Calculated properties

## Zn₄AuPd₃Sr₄ [#6]
LDA results
remark: doubtful: it includes the strain energy of another functional's geometry
mixing enthalpy with respect to Pnma SrPdZn and Pnma SrAuZn: 1.035 meV per atom